DFT results

* LaPd₈Cu₄ [C2/m], point defect Pdᵢ⁰, 26-atom cell: rev-vdW-DF2 density of states N(E) averaged over approximately EF ± 0.4 eV 0.682 states/eV per atom
* Au₃Sn₂Bi₂(110) slab [C2/m], 12.1 Å film: hybrid DFT (HSE06) work function φ 4.5 eV
* Y12In3Al [P4/mmm], Sn substituting for In (site 2 of 2), 1 in 6: DFT (r2SCAN) substitutional energy -0.5 eV
* 1T-ZrTe₂, point defect Pt_Zr, 1 in 9: vdW-DF3-opt2 (remark: doubtful) density of states N(E) averaged over approximately EF ± 0.4 eV 0.347 states/eV per atom
* RbLiH₂BrCl₃ [P1]: DFT (PBEsol) bulk modulus K 13 GPa
* MgScGa [P31m], point defect V_Sc⁰, 27-atom cell: DFT-LDA density of states N(E) averaged over approximately EF ± 0.4 eV 0.525 states/eV per atom
* D019 Fe₃Ga, point defect Hg_Ga, 1 in 6: PBEsol+DMFT max. long-lived d moment (PM state) 1.592 Bohr magnetons, maximum instantaneous local moment of a d shell 2.245 Bohr magnetons
* Co₄Pt₄Ni [I4/mmm], point defect Ag_Pt, 1 in 12: DFT (PBEsol) density of states N(E) averaged over approximately EF ± 0.4 eV 1.064 states/eV per atom, spin polarisation near the Fermi level -46.53 %, cell spin magnetic moment 26.57 Bohr magnetons, largest single-site spin moment (m_max) 1.866 Bohr magnetons
* CaFeO2Cl [C2/m], (100) surface, 14.1 Å film: hybrid DFT (HSE06) (remark: not the ground state) calculated band gap 2.2 eV
* BaSr₂GaO₄F [I4/mcm], point defect P_O, 1 in 16: vdW-DF cell spin magnetic moment 1 Bohr magnetons, largest single-site spin moment (m_max) 0.525 Bohr magnetons
* GaAl3SbPAs2 [Amm2]: vdW-DF3-opt2 atomic volume 24 Å³ per atom
* MgO2 [Pa-3], Lu substituting for Mg, 1 in 16: mBJ cell spin magnetic moment 1 Bohr magnetons, largest single-site spin moment (m_max) 0.102 Bohr magnetons
* Ta₄Nb₂C₃ [P31m], point defect V_Nb⁰, 27-atom cell: r²SCAN+SOC density of states N(E) averaged over approximately EF ± 0.4 eV 0.388 states/eV per atom
* Y₄PdGa₁₂ [Im-3m], point defect Ga_Y⁰, 34-atom cell, from the pure elements: DFT (r2SCAN) (remark: doubtful) energy of formation 3.8 eV
* Hf4AlC2Te [P-6m2], neutral Hf-on-Al antisite, 32-atom cell: BLYP density of states N(E) averaged over approximately EF ± 0.4 eV 0.412 states/eV per atom
* Cd₂SnO₄ [Pbam], point defect V_O⁰ (5-fold site), 28-atom cell, from the pure elements: r²SCAN+D3(BJ)-ATM energy of formation 4.0 eV